{"compound": "RbBiCl2F2", "space_group": "P21/m", "method": "r2SCAN+rVV10", "computed band gap E_g [eV]": 4.58}
{"compound": "LaAuO2", "space_group": "P63/mmc", "method": "GW (G₀W₀@r2SCAN)", "computed band gap E_g [eV]": 4.08}
{"compound": "KCu2S2", "space_group": "P42/m", "method": "r2SCAN+rVV10", "computed band gap E_g [eV]": 0.00}
{"compound": "SrGaF", "space_group": "Cmcm", "method": "DFT (r2SCAN)", "computed band gap E_g [eV]": 0.00}